DFT results

Calculations on the Mg_C–H_i complex in cubic diamond (C) (charge +1, spin 1, about C3v symmetry) with DFT-HSE06 yield an integrated spin density summed over all C sites of 1.86 electrons, an integrated spin density summed over all H sites of 0.04 electrons and an integrated spin density summed over all Mg sites of 0.10 electrons.
With DD-PBE0 on HSE06 geometries, we obtain for the C_Si–Ga_Si complex in 4H-SiC (4H polytype, charge 0, spin 1/2, on the hexagonal site of Si and the quasi-cubic site of Si, about Cs symmetry) an integrated spin density summed over all C sites of 0.90 electrons, an integrated spin density summed over all Ga sites of 0.05 electrons and an integrated spin density summed over all Si sites of 0.05 electrons.